Simulation summary

- CH3C* → CH2C* + H* on Pt(111): RPBE//rev-vdW-DF2 activation barrier from the adsorbed reactant 1.35 eV
- reaction Ir(EtCp)(CO)2* + H* → Ir(CO)2* + EtCpH* on Ir(111), EtCpH: 1-ethylcyclopentadiene: rev-vdW-DF2 (remark: this method missed its lab check; the saddle is only one stage's, and another may be higher; DFT didn't follow the whole path) activation barrier from the separately adsorbed reactants 1.47 eV
- cubic Co [Fm-3m, no. 225], freestanding (100) thin film (t = 0.52 nm), 3-layer slab: DFT-PBEsol relaxed interlayer spacing (layers 1 and 2 from the top) 1.692 Å, relaxed interlayer spacing (layers 2 and 3 from the top) 1.692 Å
- 5-layer stack of MoS2 in AbA CaC BcB AbA BaB stacking, site letters run upward through the stack, cations lowercase and anions uppercase: rev-vdW-DF2 (remark: not checked against measurements) mean electrostatic potential at layer 2's atoms minus layer 1's (from the bottom) 71.4 mV, mean electrostatic potential at layer 3's atoms minus layer 2's (from the bottom) 63.2 mV, mean electrostatic potential at layer 4's atoms minus layer 3's (from the bottom) 61.5 mV, mean electrostatic potential at layer 5's atoms minus layer 4's (from the bottom) -9.0 mV
- protolytic ligand substitution of NbCl5(g) with (CH3)3CNH2(g) that produces Nb((CH3)3CNH)Cl4(g) and releases HCl(g): r²SCAN-D4//ωB97X-D3(BJ) (remark: the same calculation in ωB97M-V missed its lab check on activation energies) activation enthalpy at 298 K (from separated reactants, singlet path) 25.9 kJ/mol
- cubic Al [Fm-3m, no. 225], (111) cleavage through a layer of substitutional V on Al sites, 3.63 V atoms/nm² (1 per 4 primitive surface cells), charge-neutral supercell, cleaved between atomic layers 2.30 Å apart: DFT-r2SCAN (remark: this method missed its lab check) change in the relaxed work of separation per V atom (its segregation energy from the crystal to the new surface, negative if it embrittles) 0.35 eV, relative change in the relaxed work of separation (from the pure crystal's) 10.8 %
- hexagonal Co3Si [P63/mmc, no. 194]: optB88-vdW//rev-vdW-DF2 (remark: not checked against measurements) harmonic free energy of formation at 200 °C -0.207 eV/atom, harmonic free energy of formation at 300 °C -0.206 eV/atom, harmonic free energy of formation at 400 °C -0.205 eV/atom
- In-Ga-O in the amorphous phase (In:Ga at. ratio 1:5), Ga atom (neighbours O at 1.88, 1.90, 1.90, 1.99 and 2.07 Å; nearest metal Ga at 2.91 Å; 3.92 Å from the defect) at an O vacancy (charge +1; the missing O was bonded to 3 Ga; nearest metals Ga at 1.5 Å, Ga at 1.9 Å, Ga at 2.1 Å, Ga at 3.2 Å and Ga at 3.5 Å): LAK on r²SCAN geometries (remark: a learned potential made the glass; this form is never the stable one in HSE06) net s spin on the atom (in its PAW sphere) 0.002 electrons, net p spin on the atom (in its PAW sphere) 0.001 electrons, net d spin on the atom (in its PAW sphere) 0.001 electrons
- rutile O2Sn, native O interstitial, charge +1, C1 but nearly C2 symmetry, local vibrational mode: the highest of 2, mainly a stretch of O-O: DFT-r2SCAN share of the mode's kinetic energy (on the defect's O) 0.50, share of the mode's kinetic energy (on an O 1.33 Å from the defect's O) 0.50, angle of the motion from the c axis (for the defect's O) 33 degrees
- diamond cubic Si, interstitial Nb atom, charge +1, spin 1, about C3v symmetry, nucleus: Nb with 10 Si at 2.44 to 2.81 Å, part of the defect and with the most spin: DFT-HSE06 (remark: transition-metal guests' couplings missed their lab check; sensitive to the k-mesh; much of the isotropic part may be the PAW potential's error; the PAW potential put a test molecule's isotropic part far off; the orbital term is left out, and may be large) principal ⁹³Nb hyperfine value (smallest in size) -53.5 MHz, principal ⁹³Nb hyperfine value (middle in size) -53.5 MHz, principal ⁹³Nb hyperfine value (largest in size) -109 MHz, core-polarization part of the isotropic ⁹³Nb hyperfine coupling -18.6 MHz
- zincblende GeSi [F-43m, no. 216], complex formed by a P substitutional on Si and a Si monovacancy, atomically ordered alloy, Q = 0, spin state S = 1/2, point symmetry ≈ C1: DFT-HSE06 (remark: the ground state is unsure) net spin on all the Ge atoms 0.68 electrons, net spin on all the P atoms 0.00 electrons, net spin on all the Si atoms 0.32 electrons
- rutile-type TiO2 with 2 substitutional Al on the Ti sublattice and 1 vacancy on the O sublattice per 16-formula-unit cell, lowest arrangement found, (100) film at 0% biaxial strain, space group Cm, the ideal rutile cell's axes: DFT-PBEsol (remark: not checked against measurements; functionals give different space groups) lattice constant a 4.580 Å, lattice constant b 4.580 Å, lattice constant c 2.933 Å, volume per formula unit 30.76 Å³, largest deviation of a cell angle from 90° 1.1 degrees
- anatase cell of 8 TiO2 units with 1 of its titanium atoms replaced by zirconium, (101) epilayer, biaxial strain -2%, SG Cm: r²SCAN+rVV10 (remark: not checked against measurements) effective coordination number of Zr 5.9, largest displacement of Zr from its ideal site 0.09 Å, largest displacement of O from its ideal site 0.20 Å
- O vacancy in amorphous In–Ga–Zn–O with a cation ratio In:Ga:Zn of 3:1:1, Δμ = 0 relative to ½O2, EF = CBM, sample 7 with 168 atoms: DFT-HSE06 (remark: a learned potential made the glass; not checked against measurements) formation energy at the most stable site (charge +2) 1.60 eV, formation energy at the most stable site (charge 0) 2.36 eV
- OH⁻-mediated Ga–As bond scission in the GaAs model cluster GaCl2(H2O)-AsH2 in water, 3 further explicit waters, etchant at 1 mol/L, an alternative to the lowest path found, hydrolysis: ωB97M-V/C-PCM//B3LYP-D4 (remark: this method missed its lab check; the metal has fewer neighbors than in many solids, so may react far more easily than its film; the metal may hold too few waters; ωB97M-V's barriers on metals are below measured ones) Gibbs energy barrier at 25 °C (largest rise from the reactants or any minimum reached first) 152.0 kJ/mol
- the 180° domain wall on (11-20) in R3c LiNbO3, the Y wall, at +2% biaxial strain across the polar axis: r²SCAN+rVV10 wall width 2ξ of a tanh profile 2.6 Å